r2SCAN predicts that Ba2O2Sb2Te3 in C2/m has a mean nearest-neighbour distance of Sb of 1.971 Å.